Simulation summary

Q: What does GGA-PBE give for orthorhombic Hf3SiO8 (space group Pmm2, orthorhombic)?
A: The ρ is 8.685 g cm⁻³, the mean nearest-neighbour (NN) spacing is 1.903 angstrom, the lattice parameter a is 3.421 angstrom, the b lattice parameter is 7.145 angstrom, the c is 5.409 angstrom and the average of the 4 shortest interatomic distances from the Si site is 1.776 angstrom.

Q: What does DFT-LDA give for SiC (space group P-6m2)?
A: The density of states within about 0.2 eV of the Fermi energy is 0.288 states/eV per atom and the mean carrier speed at the Fermi energy is 10.69 10⁵ m/s.

Q: What does SevenNet-l3i5 (machine-learned potential) give for SnGeSb2Te5 (space group P1) (P1 order with 44% unlike pairs)?
A: The heat of formation is -0.1 eV atom⁻¹.

Task: estimate the PET-MAD-S 1.6 (machine-learned potential) result for hexagonal CaMgCuS3 (calcium magnesium copper sulfide) (space group P-62c, hexagonal).
Answer: ω_max(Γ) of the simulation cell 336.1 cm^-1 and E − E(P-6 ordering) 29.74 meV/atom

Task: estimate the r²SCAN result for tetragonal cadmium telluride (space group I-4m2, tetragonal) (on the lattice of HgTe).
Answer: mean carrier speed at the Fermi energy 12.33 10⁵ m/s

Q: What does MACE-MPA-0 (machine-learned potential) give for monoclinic GaAlNP (space group Cm, monoclinic) (-1.6% biaxial strain in the (001) plane)?
A: The strain-induced change in total energy is 3.853 meV/atom and the mean in-plane stress σ_∥ (positive = tensile) is -2.530 GPa.

Task: estimate the SevenNet-l3i5 (machine-learned potential) result for orthorhombic stannous fluoride.
Answer: E − E(P41212) 0.00 meV/atom

Q: What does GGA-PBEsol give for hexagonal ordered Ge0.75Si0.25 (space group P63mc, hexagonal) (+4.5% shear strain between [0001] and [1-100])?
A: The mean nearest-neighbour (NN) spacing is 2.418 angstrom, the minimum first-shell coordination distance d_min of Si is 2.407 angstrom and the d_max from Si to its first coordination shell is 2.436 angstrom.

Q: What does GGA-PBE give for orthorhombic ordered Sn0.5Ge0.125Si0.375 (space group Pmm2, orthorhombic) (-2.4% biaxial strain in the (010) plane)?
A: The strain-induced change in total energy is 11.46 meV/atom and the mean in-plane stress σ_∥ (positive = tensile) is -2.676 GPa.

Q: What does GGA-PBEsol give for an atomically thin sheet of palladium ditelluride?
A: The computed E_g (direct) is 1.304 eV.

Q: What does GGA-PBEsol give for tetragonal ordered W0.5Mo0.5Se3 (space group P4/mmm, tetragonal) (at 4 GPa)?
A: The lattice parameter a is 4.815 angstrom, the c is 9.635 angstrom, the ρ is 5.602 g cm⁻³, the mean nearest-neighbour (NN) spacing is 2.407 angstrom and the average of the 2 shortest interatomic distances from the Se site is 2.408 angstrom.

Q: What does PBEsol+D3(BJ) give for trigonal ordered Cd0.5Zn0.5S0.5Se0.5 (space group P3m1, trigonal) (-0.75% biaxial strain in the (0001) plane)?
A: The effective mass of electrons is 0.10 m0.

Q: What does rigid-ion Morse (force field) give for monoclinic Sc2GeSiO7 (space group Cm, monoclinic) (+1.6% biaxial strain in the (001) plane)?
A: The atomic volume is 12 A^3/atom.

Task: estimate the PET-OMAD-S (machine-learned potential) result for monoclinic Li2CdSiO4 (space group C2/m, monoclinic) (+2.4% biaxial strain in the (001) plane, other dimensions held).
Answer: strain-induced change in total energy 8.141 meV/atom and mean in-plane stress σ_∥ (positive = tensile) 5.271 GPa

Q: What does GGA-PBE give for trigonal In3PSb2 (space group P3m1, trigonal)?
A: The atomic volume is 34 A^3/atom.

Q: What does HSEsol give for rhombohedral calcium titanate (space group R3m, rhombohedral)?
A: The computed E_g (direct) is 4.500 eV.
In the lab, CaTiO3 (orthorhombic perovskite, Pnma) shows a smallest direct gap of 3.5 eV (Gamma-Gamma, approximate).